Computed values

AlGaP (31.25% Al)/In0.375Al0.0625Ga0.5625As0.125P0.875 interface, strained to GaP (001) by HSE06 with spin–orbit coupling -> conduction-band edge of In0.375Al0.0625Ga0.5625As0.125P0.875 above that of Al0.3125Ga0.6875P 0.0196 eV, valence-band edge of Al0.3125Ga0.6875P above that of In0.375Al0.0625Ga0.5625As0.125P0.875 -0.429 eV, theoretical band gap Eg of Al0.3125Ga0.6875P 2.22 eV, theoretical band gap Eg of In0.375Al0.0625Ga0.5625As0.125P0.875 1.81 eV
Si0.25Ge0.65625Sn0.09375/SiGe (46.875% Ge) interface, strained to Ge (110) by HSE06 with spin–orbit coupling -> conduction-band edge of Si0.53125Ge0.46875 above that of Si0.25Ge0.65625Sn0.09375 -0.144 eV, valence-band edge of Si0.25Ge0.65625Sn0.09375 above that of Si0.53125Ge0.46875 0.318 eV, theoretical band gap Eg of Si0.25Ge0.65625Sn0.09375 0.709 eV, theoretical band gap Eg of Si0.53125Ge0.46875 0.884 eV
ZnCdSe (43.75% Zn)/Cd0.6875Mg0.3125S0.875Se0.125 interface, strained to Zn0.5Cd0.5Se (001) by HSE06 with spin–orbit coupling -> conduction-band edge of Cd0.6875Mg0.3125S0.875Se0.125 above that of Zn0.4375Cd0.5625Se 0.189 eV, valence-band edge of Zn0.4375Cd0.5625Se above that of Cd0.6875Mg0.3125S0.875Se0.125 0.647 eV, theoretical band gap Eg of Zn0.4375Cd0.5625Se 1.68 eV, theoretical band gap Eg of Cd0.6875Mg0.3125S0.875Se0.125 2.52 eV
GaN/AlGaN (31.25% Al) interface, strained to GaN (10−10) by HSE06 with spin–orbit coupling -> conduction-band edge of Al0.3125Ga0.6875N above that of GaN 0.292 eV, theoretical band gap Eg of GaN 3.22 eV, theoretical band gap Eg of Al0.3125Ga0.6875N 3.69 eV
Si/SiGe (6.25% Ge) interface, strained to Si0.6875Ge0.3125 (001) by HSE06 with spin–orbit coupling -> conduction-band edge of Si0.9375Ge0.0625 above that of Si 0.0462 eV, valence-band edge of Si above that of Si0.9375Ge0.0625 -0.0289 eV, theoretical band gap Eg of Si 0.918 eV, theoretical band gap Eg of Si0.9375Ge0.0625 0.935 eV
AlAs/AlP interface, strained to Al0.9375Ga0.0625As0.3125P0.6875 (001) by HSE06 with spin–orbit coupling -> conduction-band edge of AlP above that of AlAs -0.229 eV, valence-band edge of AlAs above that of AlP 0.590 eV, theoretical band gap Eg of AlAs 1.77 eV, theoretical band gap Eg of AlP 2.13 eV
InAsSb (31.25% Sb)/GaAsSb (93.75% Sb) interface, strained to GaAs0.0625Sb0.9375 (001) by HSE06 with spin–orbit coupling (remark: a layer has next to no gap) -> conduction-band edge of GaAs0.0625Sb0.9375 above that of InAs0.6875Sb0.3125 0.735 eV, valence-band edge of InAs0.6875Sb0.3125 above that of GaAs0.0625Sb0.9375 -0.174 eV, theoretical band gap Eg of InAs0.6875Sb0.3125 0.000308 eV, theoretical band gap Eg of GaAs0.0625Sb0.9375 0.561 eV
MgZnO (31.25% Mg)/ZnO interface, strained to GaN (0001) by HSE06 with spin–orbit coupling -> conduction-band edge of ZnO above that of Mg0.3125Zn0.6875O -0.439 eV, theoretical band gap Eg of Mg0.3125Zn0.6875O 3.14 eV, theoretical band gap Eg of ZnO 2.46 eV